Task: estimate the transition-state theory on CCSD(T)//PBE0-D3(BJ) result for the gas-phase reaction RuBr3 + SiH4 → RuHBr2 + SiH3Br (remark: not checked against measurements; the program warned about an electronic state; oxidative addition wasn't searched).
Answer: log10(k′/s⁻¹), with k′ the pseudo-first-order rate constant at 100 Pa co-reactant and 200 °C 4.2, log10(k′/s⁻¹), with k′ the pseudo-first-order rate constant at 100 Pa co-reactant and 300 °C 4.0 and log10(k′/s⁻¹), with k′ the pseudo-first-order rate constant at 100 Pa co-reactant and 400 °C 3.8

Q: What does r2SCAN+rVV10 give for the reaction RuCp2 → C10H9Ru* + H* (dissociative adsorption) on bare Ru(0001) (1.01 nm² cell) (remark: not checked against measurements)?
A: The adsorption energy before reaction, E(adsorbed) − E(separated) is -1.31 eV and the ΔE$_{rxn}$ from the separated reactants to the product is -1.98 eV.

Q: What does ωB97M-V without VV10//ωB97X-D3(BJ) give for gaseous Sc(vinyl)Cl2 (name: dichloro(vinyl)scandium)?
A: The μ is 3.27 D.

Q: What does LDA give for polar orthorhombic (Pca21) Hf$_{0.25}$Zr$_{0.75}$O$_{2}$ with Ge on 6.25% of the cation sites (fully relaxed, single Zr$_{23}$Hf$_{7}$Ge$_{2}$O$_{64}$ SQS) (remark: not checked against measurements)?
A: The direction-averaged optical permittivity is 5.37.